We ran HSE06@PBE on a sheet of Janus SnSSe in No. 156 (3-layer slab) (remark: doubtful) and found that its ionization energy is 6.87 eV.
We ran HSE06 on the Ge3Te4(001) surface in No. 12 (d_slab = 12.4 Å) and found that its work function is 5.02 eV.
We ran r2SCAN on the point defect Sc_Zr in Ir6Zr2B in No. 123 (1-in-8 replacement) and found that its lattice constant a is 4.077 Å, its lattice constant c is 7.958 Å, its mean distance from the doped site to its 12 nearest neighbours is 2.865 Å and its change in volume per atom is -0.291 %.
We ran r2SCAN on Cu3Ag5 in No. 107 and found that its formation energy is 0.09 eV/atom.
When CuMgBa4Ge4O14 in No. 81 is calculated with vdW-DF2, the largest spin moment on one atom is 0.613 μB.
When Cl substituting for S in Cu2GaAlS2Se2 in C2 (12.5% Cl) is calculated with DD-RSH-CAM, the calculated widest gap near the Fermi level is 1.216 eV, the calculated gap between filled and empty levels is 0.875 eV, the net spin moment of the cell is 1 μB and the largest spin moment on one atom is 0.267 μB.
We ran PBEsol on the point defect Sb_Sn in SnIr in No. 164 (1-in-18 replacement) and found that its substitution energy is -0.13 eV.
We ran r2SCAN on the neutral point defect Si_Mo in MoTi4Si3 in No. 65 (calculated in a cell of 32 atoms) and found that its mean outward shift of the defect site's first shell of neighbours is -0.014 Å and its largest shift of a host atom is 0.209 Å.
When the neutral point defect Va_O (1-fold site) in zinc metavanadate in No. 38 (calculated in a cell of 36 atoms) is calculated with r2SCAN, the net spin moment of the cell is 1.999 μB.
We ran HSE06 on the (100) surface of La5Se4S in I4/mmm (6.3 Å film) and found that its calculated band gap is 0.00 eV.
We ran LDA on the (100) surface of Ca2Al3 in Fdd2 (10.1 Å film) and found that its density of states within about 0.2 eV of the Fermi level is 0.749 states/eV per atom.
We ran r2SCAN on a sheet of ZrSeTe in No. 11 (2-layer slab) and found that its ionization energy is 5.11 eV.
Experimentally, undoped RbCl (Fm-3m) has a band gap of 8.29 eV. We ran HSE06 on the point defect S_Cl (site 2 of 2) in rubidium chloride in No. 160 (x_S = 25%) and found that its calculated widest gap near the Fermi level is 3.170 eV, its calculated gap between filled and empty levels is 0.000 eV and its net spin moment of the cell is 1 μB.
When the point defect Pb_In in SnIn in No. 187 (1-in-18 replacement) is calculated with LDA (remark: doubtful: it includes the strain energy of another functional's geometry), the substitution energy is 0.02 eV.
We ran SOGGA on the point defect Zr_Bi (site 1 of 2) in Bi2Sr2O5 in No. 11 (1-in-8 replacement) (remark: doubtful: it includes the strain energy of another functional's geometry) and found that its substitution energy is -4.24 eV.
We ran r2SCAN+D3(BJ)-ATM on a neutral Se interstitial in CaCu2Sb2O4Se2 in I4/mmm (44-atom cell) and found that its density of states within about 0.4 eV of the Fermi level is 0.267 states/eV per atom.
Experimentally, bulk LaLuO3 (perovskite, Pnma) has an optical gap of 5.6 eV. We ran PBEsol on the lanthanum lutetium oxide(11-20) surface in No. 194 (d_slab = 7.6 Å) and found that its calculated band gap is 2.68 eV.
When a neutral Ba vacancy (site 2 of 2) in Ba8AgAs5 in I-4 (28-atom cell, from the pure elements) is calculated with r2SCAN, the formation energy is 2.26 eV.
We ran r2SCAN on Ga substituting for In (site 3 of 5) in In5AlN5As in P1 (1 in 10) and found that its lattice constant a is 3.509 Å, its lattice constant b is 6.187 Å, its lattice constant c is 9.535 Å, its mean distance from the doped site to its 4 nearest neighbours is 2.102 Å and its change in volume per atom is -2.053 %.
We ran HSE06 on the point defect Zn_Ni in GaNi2Si in No. 123 (1-in-16 replacement) and found that its substitution energy is 2.37 eV.
We ran HSE06 on the CuGe(10-10) surface in No. 194 (d_slab = 13.1 Å) and found that its work function is 4.53 eV.
When the ScY4La4(001) surface in No. 139 (d_slab = 5.1 Å) is calculated with PBEsol, the work function is 2.93 eV.
We ran HSE06 on the SnAg3Mg4(11-20) surface in No. 166 (d_slab = 9.5 Å) (remark: doubtful) and found that its density of states within about 0.2 eV of the Fermi level is 0.307 states/eV per atom.
We ran SevenNet-l3i5 (machine-learned potential) on the Zn2AuY3(10-10) surface in No. 164 (d_slab = 13.0 Å) and found that its surface energy is 0.75 J/m2.
When a (0001) film of Sn3In (~11 Å thick) is calculated with HSE06 (remark: doubtful: this k-mesh is coarse for a metal), the work function is 4.06 eV.
When W substituting for Mo in MoPd6Al in P4/mmm (1 in 4) is calculated with LDA, the density of states within about 0.4 eV of the Fermi level is 0.706 states/eV per atom, the spin polarisation near the Fermi level is 5.92 %, the net spin moment of the cell is 1.27 μB and the largest spin moment on one atom is 0.360 μB.
We ran WC on the (110) surface of TiVZn4 in P4/mmm (9.6 Å film) (remark: doubtful: it includes the strain energy of another functional's geometry) and found that its surface energy is 2.09 J/m2.
We ran MACE-MPA-0 (machine-learned potential) on Ag3Au4La2 in No. 69 and found that its formation energy is -0.51 eV/atom.
When CuFrO2 in No. 63 is calculated with PBEsol, the elastic Debye temperature is 166.0 K.
When a (001) film of NbZr4C4 (slab thickness of about 9 Å, surface indexed in the ordered cell) is calculated with PBEsol, the density of states within about 0.2 eV of the Fermi level is 0.416 states/eV per atom.
We ran PBEsol on the ZrGe2O6(10-10) surface in No. 162 (d_slab = 12.7 Å) and found that its surface energy is 1.60 J/m2.
When the neutral point defect v_Si (9-fold site) in MoZr3Si2 in No. 26 (calculated in a cell of 24 atoms) is calculated with r2SCAN, the mean outward shift of the defect site's first shell of neighbours is -0.029 Å and the largest shift of a host atom is 0.375 Å.